Within DFT (r2SCAN), CuMg2Pd (P4/mmm) is found to have a bulk modulus K of 88 GPa.
Within DFT (r2SCAN), Sr2Sn3Ge (Pmm2) is found to have a Drude plasma frequency of 4.48 eV, an rms electron group velocity at EF of 8.52 ×10⁵ m/s, a ρλ of 21.8 ×10⁻¹⁶ Ω m², an ωp,min of 3.97 eV, a largest principal plasma frequency of 5.14 eV and a resistivity × MFP along the best axis of 18.3 ×10⁻¹⁶ Ω m².